Simulation summary

We ran r²SCAN on a Zn atom (bonded to 4 O at 1.94 to 2.09 Å) in amorphous oxide with a metal composition of In:Ga:Zn = 1:3:6 (quenched structure 4, no defects) (remark: such values missed their lab check; a learned potential made the glass) and found that its nuclear quadrupole coupling constant C_Q of ⁶⁷Zn is 16.5 MHz and its η (EFG) is 0.48.
When a Zn atom (bonded to 5 O; 2.29 Å from the defect) at interstitial H (charge -1; as a hydroxyl; nearest metals Zn at 2.3 Å, Zn at 2.3 Å, Zn at 2.5 Å, In at 2.6 Å and Ga at 2.7 Å) in amorphous oxide with a metal composition of In:Ga:Zn = 5:1:6 is calculated with HSE06 on r2SCAN geometries (remark: such values missed their lab check; a learned potential made the glass; it may ionize in a larger cell; metals trap two of the electrons, and in HSE06 such forms are almost never as stable as charge +1; includes a lasting rearrangement of the glass), the nuclear quadrupole coupling constant C_Q of ⁶⁷Zn is -11.2 MHz.
We ran HSE06 on r2SCAN geometries on a Zn atom (with a share of the trapped electrons; neighbours O at 1.98, 2.04 and 2.19 Å; nearest metal Ga at 2.37 Å; 2.45 Å from the defect) at interstitial H (charge -1; as a hydroxyl; nearest metals Ga at 2.3 Å, Zn at 2.5 Å, Ga at 2.8 Å, Zn at 2.8 Å and Ga at 2.9 Å) in amorphous oxide with a metal composition of In:Ga:Zn = 1:3:2 (remark: such values missed their lab check; a learned potential made the glass; metals trap two of the electrons, and in HSE06 such forms are almost never as stable as charge +1) and found that its nuclear quadrupole coupling constant C_Q of ⁶⁷Zn is 23.6 MHz and its η (EFG) is 0.74.
When a Zn atom (bonded to 3 O; 2.39 Å from the defect) at interstitial H (charge +1; as a hydroxyl; nearest metals Ga at 2.2 Å, Zn at 2.3 Å, Zn at 2.4 Å, In at 3.1 Å and Ga at 3.1 Å) in amorphous InGaZnO4 of low density (4.75 g/cm³) is calculated with HSE06 on r2SCAN geometries (remark: such values missed their lab check; a learned potential made the glass; includes a lasting rearrangement of the glass), the nuclear quadrupole coupling constant C_Q of ⁶⁷Zn is 40.9 MHz.
When a Zn atom (bonded to 4 O; 2.70 Å from the defect) at interstitial H (charge -1; as a hydroxyl; nearest metals In at 2.3 Å, Zn at 2.4 Å, Zn at 2.6 Å, In at 2.7 Å and Zn at 2.7 Å) in amorphous ternary oxide containing indium and zinc in a mole ratio of 1 to 3 is calculated with r²SCAN (remark: such values missed their lab check; a learned potential made the glass; it may ionize in a larger cell; metals trap two of the electrons, and in HSE06 such forms are almost never as stable as charge +1), the nuclear quadrupole coupling constant C_Q of ⁶⁷Zn is 25.6 MHz and the η (EFG) is 0.36.
We ran r²SCAN on a Zn atom (bonded to 4 O; 2.85 Å from the defect) at an O vacancy holding one H (charge +1; as H on metal; the missing O was bonded to 1 Ga and 2 Zn; nearest metals Ga at 1.7 Å, Zn at 1.9 Å, Zn at 2.9 Å, Ga at 3.4 Å and Zn at 3.4 Å) in amorphous In-Ga-Zn oxide (In:Ga:Zn = 1:1:4) (remark: such values missed their lab check; a learned potential made the glass; the sign means little, as η is near 1) and found that its nuclear quadrupole coupling constant C_Q of ⁶⁷Zn is 38.1 MHz and its η (EFG) is 0.92.
We ran HSE06 on r2SCAN geometries on a Zn atom (bonded to 4 O; 3.35 Å from the defect) at interstitial H (charge -1; as a hydroxyl; nearest metals Ga at 2.4 Å, In at 2.4 Å, In at 2.7 Å, Ga at 2.9 Å and In at 2.9 Å) in amorphous oxide with a metal composition of In:Ga:Zn = 5:1:3 (remark: such values missed their lab check; a learned potential made the glass; the structure isn't a minimum in HSE06; metals trap two of the electrons, and in HSE06 such forms are almost never as stable as charge +1; includes a lasting rearrangement of the glass) and found that its nuclear quadrupole coupling constant C_Q of ⁶⁷Zn is 12.9 MHz.
We ran r²SCAN on a Zn atom (bonded to 6 O at 2.00 to 2.46 Å) in amorphous oxide with a metal composition of In:Ga:Zn = 2:3:1 (quenched structure 1, no defects) (remark: such values missed their lab check; a learned potential made the glass) and found that its nuclear quadrupole coupling constant C_Q of ⁶⁷Zn is 22.0 MHz and its η (EFG) is 0.50.